Computed values

CdK₂SeS (P2₁/m) by r2SCAN+rVV10 → energy of formation -1.13 eV/atom
orthorhombic CaHfO3 (Pnma) by DFT (r2SCAN) → energy of formation -3.65 eV/atom; vs expt.: formation enthalpy -425.1 kcal/mol, or -3.687 eV/atom (298 K)
TaTlTeO₆ (P312) by DFT (r2SCAN) → energy of formation -1.80 eV/atom
Pt₆BBi₂ (C2/m) by DFT (r2SCAN) → energy of formation -0.10 eV/atom
PbHgNa₂ (F4̄3m) by DFT (r2SCAN) → energy of formation -0.25 eV/atom
HfLi₂Fr₂Po₄ (C222) by r2SCAN+rVV10 → energy of formation -0.97 eV/atom
Tc₂Ce₂Si₂C (C2/m) by DFT (r2SCAN) → energy of formation -0.68 eV/atom
Ti5CuBi3 (P63/mcm) by DFT (r2SCAN) → energy of formation -0.22 eV/atom